First-principles data

We ran DFT (r2SCAN) on monoclinic Nb3TaAs6P2 (Cm) (remark: doubtful: it includes the strain energy of another functional's geometry) and found that its formation energy referenced to the C2/m phases of Nb2As3P and Ta2As3P is 2.812 meV per atom.